Q: What does r²SCAN+rVV10 give for Fr4PoS in P4/mmm?
A: The principal component of the electric field gradient at the francium site is 10.4 ×10²¹ V/m², the EFG asymmetry parameter η at the Fr site is 0.30, the principal component of the electric field gradient at the polonium site is 5.15 ×10²¹ V/m², the EFG asymmetry parameter η at the Po site is 0.00, the principal component of the electric field gradient at the sulfur site is -0.40 ×10²¹ V/m² and the EFG asymmetry parameter η at the S site is 0.00.